amorphous form of InGaZnO$_4$, In atom (neighbours O at 2.03, 2.08, 2.09, 2.25 and 2.49 Å; nearest metal Ga at 3.23 Å; 4.23 Å from the defect) at an O vacancy (charge +1; the missing O was bonded to 1 In, 2 Ga and 1 Zn; nearest metals Ga at 1.8 Å, Zn at 2.1 Å, In at 2.3 Å, Ga at 2.3 Å and Ga at 3.4 Å) | HSE06 on r²SCAN geometries (remark: not checked against measurements; a learned potential made the glass; it may ionize in a larger cell; this method's Ga and In couplings were 30 to 70% too small in two measured radicals; the isotropic part lacks core polarization; this form is never the stable one in HSE06) | isotropic hyperfine interaction with the indium-115 nucleus 249 MHz | ¹¹⁵In HFCC (smallest-magnitude principal component) 244 MHz | ¹¹⁵In A-tensor principal value (middle by absolute value) 245 MHz | principal ¹¹⁵In hyperfine coupling constant of greatest magnitude 257 MHz